Calculated properties

1. In2GaSb3 (Imm2, orthorhombic): WC formation energy -0.1 eV per atom
2. PbZrN2 (P3m1, trigonal): PBE+D3(BJ) m_h* (harmonic average over directions) 0.718 m_0
3. ordered Hf0.5Zr0.5WMo (Imm2, orthorhombic): revTPSS calculated band gap E_g 0.0 eV
4. CaTiCo10 (P6/mmm, hexagonal), -1.5% (0001) biaxial strain: GGA-PBE (remark: doubtful) calculated band gap E_g 0.0 eV